Calculated properties

(100) orthorhombic Zn₂NI surface [No. 62], 9.5 Å film; BEEF-vdW; ionization potential 5.98 eV
(100) tetragonal AgZnAsO₄ surface [No. 82], 5.0 Å film; HISS+SOC; ionization potential 7.97 eV
triclinic BaV₂F₁₂ [No. 1], 2D sheet, 2 layers; rVV10; ionization potential 10.01 eV
monoclinic UB₂O₆ [No. 5], 2D sheet, 3 layers; LDA+U+SOC; ionization potential 8.32 eV